{"compound": "two-atom system of uncharged Cr and Ge in free space", "system": "lowest electronic state found, head-on collision, by centre-of-mass energy", "method": "scalar-relativistic CCSD(T)", "remark": "not checked against measurements", "distance of closest approach at 1 eV [Å]": 1.832, "distance of closest approach at 3 eV [Å]": 1.701, "distance of closest approach at 10 eV [Å]": 1.492, "distance of closest approach at 30 eV [Å]": 1.264, "distance of closest approach at 100 eV [Å]": 1.002, "distance of closest approach at 300 eV [Å]": 0.763}
{"compound": "the reaction CCCHCC* → CHCC* + C2* on Al/Rh-terminated RhAl(110)", "method": "harmonic transition-state theory on r²SCAN+rVV10//rev-vdW-DF2", "remark": "the same calculation in rev-vdW-DF2 missed its lab check on barriers", "log10 kf(200 °C) in s⁻¹": -6.6, "log10 kf(300 °C) in s⁻¹": -3.2, "log10 kf(400 °C) in s⁻¹": -0.9, "log10 of the backward rate constant in site⁻¹ s⁻¹ at 300 °C and unit coverages": 2.1}
{"compound": "adsorbate cyclo[C(CH2CH3)(Si)CHCHCHCH] on a NiSi(111) slab with Ni and Si both in the terminating layer", "method": "RPBE//rev-vdW-DF2", "remark": "the same calculation in rev-vdW-DF2 missed its lab check", "formation energy referenced to gas-phase CH4, SiH4 and H2 [eV]": 7.69}
{"compound": "amorphous oxide with a metal composition of In:Ga:Zn = 3:1:2", "system": "O atom (neighbours Ga at 1.83 Å (which has 4 O), Zn at 1.98 Å (4 O), In at 2.16 Å (5 O), In at 2.57 Å (5 O); 3.87 Å from the defect) at an O vacancy (charge +2; the missing O was bonded to 3 In and 1 Zn; nearest metals Zn at 1.9 Å, In at 2.3 Å, In at 2.4 Å, In at 2.6 Å and In at 3.4 Å)", "method": "LAK with a full core hole on r²SCAN geometries", "remark": "such values missed their lab check; a learned potential made the glass; includes a lasting rearrangement of the glass", "O K-edge onset energy relative to that of the same atom in the defect-free cell [eV]": -0.28, "centre-of-gravity shift of the O K-edge absorption spectrum with respect to the same atom in the defect-free cell [eV]": 0.07}
{"compound": "V_O in amorphous In-Ga-O (In:Ga = 1:5 at. ratio)", "method": "DFT-HSE06", "remark": "a learned potential made the glass; not checked against measurements; the RPA puts such levels lower in energy", "standard deviation over samples of the +2/0 transition level, between each charge's most stable site [eV]": 0.12}
{"compound": "the reaction CHNH2* → CNH2* + H* on Si-terminated C54-TiSi2(111)", "method": "harmonic transition-state theory on rev-vdW-DF2", "remark": "this method missed its lab check on barriers", "log10 kf(200 °C) in s⁻¹": 6.0, "log10 kf(300 °C) in s⁻¹": 7.3, "log10 kf(400 °C) in s⁻¹": 8.3, "log10 of the backward rate constant in site⁻¹ s⁻¹ at 300 °C and unit coverages": 9.1}
{"compound": "otherwise hydrogen-terminated Si(111) surface", "system": "reaction B2H6(g) → BH3* + BH3(g) (dissociative adsorption) at two neighbouring top atoms (bare Si and bare Si), 1.15 nm² cell", "method": "r²SCAN+rVV10", "B-Si internuclear distance across the new bond in the optimized product structure [Å]": 2.02}
{"compound": "amorphous oxide with a metal composition of In:Ga:Zn = 1:1:2", "system": "Zn atom (with a share of the trapped electrons; neighbours O at 1.94, 2.02 and 2.02 Å; nearest metal In at 2.66 Å; 1.62 Å from the defect) at an O vacancy (charge 0; the missing O was bonded to 1 In, 1 Ga and 2 Zn; nearest metals Zn at 1.6 Å, In at 1.9 Å, Zn at 2.3 Å, Ga at 2.5 Å and Zn at 3.2 Å)", "method": "LAK ΔSCF on r²SCAN geometries", "remark": "not checked against measurements; a learned potential made the glass; it may ionize in a larger cell; includes a lasting rearrangement of the glass", "ΔEB(Zn 2p) with respect to the pristine-film Zn average [eV]": -0.54}
{"compound": "two-atom system of uncharged Zr and La in free space", "system": "lowest electronic state found, spin-unrestricted", "method": "scalar-relativistic ωB97M-V", "remark": "unlike r2SCAN's", "difference between the numbers of majority- and minority-spin electrons at 1.2 Å": 1}
{"compound": "elementary step cyclo[CH(CH2CH3)CH2CH2CH2CH2]* → cyclo[C(CH2CH3)CH2CH2CH2CH2]* + H* on the Mo(110) surface", "method": "harmonic transition-state theory on rev-vdW-DF2", "remark": "this method missed its lab check on barriers", "log10 kf(200 °C) in s⁻¹": 5.2, "log10 kf(300 °C) in s⁻¹": 6.4, "log10 kf(400 °C) in s⁻¹": 7.2, "log10 of the backward rate constant in site⁻¹ s⁻¹ at 300 °C and unit coverages": 3.9, "log10 γ at 300 °C, γ = reaction probability per gas-surface collision": -3.6}
{"compound": "amorphous Si3N4 (4.3 NH2 and 4.3 NH per nm²) with WF6 chemisorbed at a surface N-H site as N-WF5* after loss of HF", "system": "reaction WF5* + H2 → WHF4* + HF, 1.16 nm² cell", "method": "HSE06-D3(BJ)//r²SCAN+rVV10 with a ωB97M-V cluster correction", "remark": "not checked against measurements; its edge-sharing tetrahedra may be unusually reactive; one patch of a glass that a learned potential made; the precursor's own reaction is doubtful; the products lie above the transition state; the slab has a lower form", "transition-state energy relative to the separated reactants [eV]": 1.05}
{"compound": "amorphous InGaZnO4 (cooled at 3 K/ps)", "system": "In atom (with a share of the trapped electrons; neighbours O at 2.13, 2.15 and 2.16 Å; nearest metal Ga at 2.60 Å; 2.11 Å from the defect) at an O vacancy holding one H (charge -1; as H on metal; the missing O was bonded to 1 Ga and 3 Zn; nearest metals Zn at 2.0 Å, Ga at 2.0 Å, In at 2.1 Å, Zn at 2.8 Å and Ga at 2.9 Å)", "method": "HSE06 ΔSCF on r²SCAN geometries", "remark": "not checked against measurements; a learned potential made the glass; metals trap two of the electrons, and in HSE06 such forms are almost never as stable as charge +1; without the cell's charged background, about 0.2 eV higher per unit of positive charge", "ΔEB(In 3d) with respect to the pristine-film In average [eV]": -0.07}
{"compound": "gas-phase reaction NbBr5 + H2O → NbBr4(OH) + HBr", "method": "transition-state theory on ωB97M(2)//PBE0-D3(BJ)", "remark": "not checked against measurements; the barrier from the reactants' complex may be much higher", "lg(k′/s⁻¹) at 200 °C and 100 Pa coreactant partial pressure, pseudo-first-order": 0.0, "lg(k′/s⁻¹) at 300 °C and 100 Pa coreactant partial pressure, pseudo-first-order": 0.5, "lg(k′/s⁻¹) at 400 °C and 100 Pa coreactant partial pressure, pseudo-first-order": 0.8}
{"compound": "rhombohedral YOF", "space_group": "R-3m", "system": "P on O's site", "method": "DFT-r2SCAN", "Bader charge of the P atom in charge state +5 [e]": 2.33, "Bader charge of the P atom in charge state +3 [e]": 0.87, "Bader charge of the P atom in charge state +1 [e]": -0.50, "Bader charge of the P atom in charge state -1 [e]": -1.62}
{"compound": "tetragonal P42/nmc phase of Hf0.5Zr0.5O2 with Al (3.12% of cation sites) and Y (3.12% of cation sites), charge-balanced by vacancies on 1.56% of the O sublattice", "system": "stress-free, one quasi-random Hf15Zr15AlYO63 cell", "method": "DFT-HSE06", "remark": "not checked against measurements; the tetragonal cell is distorted, and is tetragonal only on average", "average ion-clamped dielectric constant ε∞": 4.49}
{"compound": "the gas-phase dissociative electron attachment e⁻ + Co(CO)2(NO)(CNMe) → Co(CO)2(NO)⁻ + CNMe", "system": "CNMe: methyl isocyanide", "method": "PBE0-D3(BJ)//ωB97X-D3(BJ)", "remark": "not checked against measurements", "thermochemical threshold Eth(0 K) [eV]": -0.16}
{"compound": "a-HfO2 (6.7 OH/nm²)", "system": "reaction [C5H7O2]* + Ru(EtCp)2 → EtCp* + [C5H7O2]Ru(EtCp)* (Ru(EtCp)2 = bis(ethylcyclopentadienyl)ruthenium) at a full inhibitor layer of acetylacetone (enol) (bound by Hacac + OH* → C5H7O2* + H2O; 3.3 per nm²), less one molecule per cell,, 1.19 nm² cell, gas at 10 Pa", "method": "transition-state theory on rev-vdW-DF2//r²SCAN+rVV10", "remark": "not checked against measurements; crowded by its periodic images; from a constrained structure, not a true saddle; one patch of a glass that a learned potential made; with estimated vibrations", "log10 of the first-order rate constant for reaction of the adsorbed species, in s⁻¹, at 250 °C": -35.7}
{"compound": "CHNC(CH3)NCH adsorbed on the Al/Co-terminated CoAl(110) surface", "method": "rev-vdW-DF2", "nearest-neighbour C_ads–Co_surf distance [Å]": 1.92, "nearest-neighbour C_ads–Al_surf distance [Å]": 2.54, "nearest-neighbour N_ads–Co_surf distance [Å]": 1.89, "nearest-neighbour N_ads–Al_surf distance [Å]": 1.90, "longest carbon-nitrogen bond length in the adsorbate [Å]": 1.40, "intramolecular C–C bond length of the adsorbed species [Å]": 1.49}
{"compound": "Co5 on θ-TaN(0001) terminated by a full NH layer in place of the next N", "method": "DFT-PBEsol", "remark": "an idealized termination; the same calculation in r2SCAN+rVV10 missed its lab check; reactions weren't searched for, so a lower one may exist", "energy of the surface-bond-breaking configuration relative to the lowest-energy intact configuration [eV]": -1.40}
{"compound": "gaseous Co(OAc)3", "method": "ωB97M-V//PBE0-D3(BJ)", "ground-state spin multiplicity (2S+1)": 1}
{"compound": "the gas-phase reaction [BeF2]2 → 2 BeF2", "method": "r²SCAN-D4//PBE0-D3(BJ)", "remark": "not checked against measurements", "reaction enthalpy for dissociation at 298 K [kJ/mol]": 157.8}
{"compound": "an extra W atom in amorphous NbN", "system": "relaxed from the largest voids, mean over sites", "method": "DFT-r2SCAN", "remark": "not checked against measurements; a learned potential made the glass; the glass settled further at some sites", "E_sol (ref. bulk W) [eV]": 1.40}
{"compound": "gas-phase ion-pair formation e⁻ + YMe3 → YMe2⁺ + CH3⁻ + e⁻", "method": "B2GP-PLYP-D3(BJ)//ωB97X-D3(BJ)", "remark": "not checked against measurements", "thermochemical threshold Eth(0 K) [eV]": 8.50}
{"compound": "Al-site Ti at the [1-10] symmetric tilt Σ3 (111) grain boundary in CsCl-type RuAl", "system": "one solute atom per 0.62 nm²", "method": "DFT-PBEsol", "remark": "not checked against measurements; the fracture surfaces are metastable", "Rice-Wang embrittlement energy per solute atom, signed negative for embrittlers and positive for cohesion enhancers, solute at its lowest-energy site on either fracture surface [eV]": -0.36}